[LAK] lutetium rhodium carbide (LuRh3C) (#221), r2SCAN structure: average Fermi velocity = 5.27 ×10⁵ m/s
[LAK] lanthanum osmium boride (LaOs2B2) (#70), r2SCAN structure, axes a < b < c: average Fermi velocity = 4.31 ×10⁵ m/s
[r²SCAN with spin–orbit coupling] body-centered cubic tantalum, r2SCAN structure: average Fermi velocity = 6.72 ×10⁵ m/s
[r²SCAN with spin–orbit coupling] zirconium tin silicide (Zr5Sn3Si) (#193), r2SCAN structure: average Fermi velocity = 3.77 ×10⁵ m/s
[LAK] yttrium rhenium silicide (YRe4Si2) (#136), r2SCAN structure: average Fermi velocity = 4.54 ×10⁵ m/s
[DFT-r2SCAN] V3GeN (#63), r2SCAN structure, axes a < c < b (remark: a lower, magnetic state may exist): average Fermi velocity = 2.93 ×10⁵ m/s
[LAK] Y2CuGe6 (Amm2), r2SCAN structure, axes b < a < c: average Fermi velocity = 8.08 ×10⁵ m/s
[DFT-PBEsol] niobium telluride (Nb3Te4) (#176), r2SCAN structure (remark: without dispersion, so weakly bound layers or chains may lie too far apart): average Fermi velocity = 2.24 ×10⁵ m/s
[DFT-r2SCAN] fluorite-type nickel disilicide, r2SCAN structure: average Fermi velocity = 8.10 ×10⁵ m/s
[DFT-r2SCAN] B2 IrGa, r2SCAN structure: average Fermi velocity = 9.01 ×10⁵ m/s
[r²SCAN with spin–orbit coupling] ZrNiSb (Pnma), r2SCAN structure, axes b < a < c: average Fermi velocity = 3.41 ×10⁵ m/s
[DFT-HSE06] V2P (Pnma), r2SCAN structure, axes b < a < c: average Fermi velocity = 4.39 ×10⁵ m/s
[DFT-PBEsol] lanthanum titanium antimonide (La3TiSb5) (#193), r2SCAN structure (remark: without dispersion, so weakly bound layers or chains may lie too far apart): average Fermi velocity = 6.21 ×10⁵ m/s
[r²SCAN with spin–orbit coupling] lanthanum nickel germanide (LaNi2Ge2) (#139), r2SCAN structure: average Fermi velocity = 4.84 ×10⁵ m/s
[DFT-r2SCAN] La2Pd2Pb (P4/mbm), r2SCAN structure: average Fermi velocity = 5.24 ×10⁵ m/s
[DFT-HSE06] KAu5 (P6/mmm), r2SCAN structure: average Fermi velocity = 12.3 ×10⁵ m/s
[DFT-HSE06] lanthanum copper phosphide (LaCu4P3) (#129), r2SCAN structure: average Fermi velocity = 6.88 ×10⁵ m/s
[DFT-HSE06] Sr-Sn compound SrSn (#63), r2SCAN structure, axes c < a < b: average Fermi velocity = 5.91 ×10⁵ m/s
[DFT-HSE06] ordered Mg0.625Hg0.375 (#193), r2SCAN structure: average Fermi velocity = 10.7 ×10⁵ m/s
[r²SCAN with spin–orbit coupling] Ba-Al compound BaAl2 (#227), r2SCAN structure: average Fermi velocity = 7.24 ×10⁵ m/s
[r²SCAN with spin–orbit coupling] Hf-Be compound HfBe2 (#191), r2SCAN structure (remark: the lattice has imaginary phonons at 295 K in one or more functionals): average Fermi velocity = 5.60 ×10⁵ m/s
[r²SCAN with spin–orbit coupling] Hf-Pd-Ga compound HfPdGa (#190), r2SCAN structure: average Fermi velocity = 2.68 ×10⁵ m/s
[LAK] LuB2C2 (#127), r2SCAN structure: average Fermi velocity = 8.84 ×10⁵ m/s
[DFT-HSE06] yttrium dodecaboride (YB12) (#225), r2SCAN structure: average Fermi velocity = 12.1 ×10⁵ m/s
[DFT-PBEsol] molybdenum nickel phosphide (MoNiP) (#189), r2SCAN structure: average Fermi velocity = 2.30 ×10⁵ m/s
[DFT-PBEsol] Ca-Rh-Sn compound CaRhSn2 (#63), r2SCAN structure, axes a < c < b: average Fermi velocity = 6.33 ×10⁵ m/s
[LAK] Y-Ni-Ga compound YNiGa2 (#63), r2SCAN structure, axes a < c < b: average Fermi velocity = 5.87 ×10⁵ m/s
[r²SCAN with spin–orbit coupling] Heusler Ni2NbSn, r2SCAN structure (remark: the lattice has imaginary phonons at 295 K in one or more functionals): average Fermi velocity = 4.75 ×10⁵ m/s
[DFT-HSE06] YRu2P2 (I4/mmm), r2SCAN structure: average Fermi velocity = 7.31 ×10⁵ m/s
[r²SCAN with spin–orbit coupling] LaPt2Si2 (P4/nmm), r2SCAN structure: average Fermi velocity = 5.21 ×10⁵ m/s
[DFT-HSE06] MoSi2-type Zr2Pd (I4/mmm), r2SCAN structure: average Fermi velocity = 6.25 ×10⁵ m/s
[LAK] Hf-Au compound Hf2Au (#139), r2SCAN structure: average Fermi velocity = 6.89 ×10⁵ m/s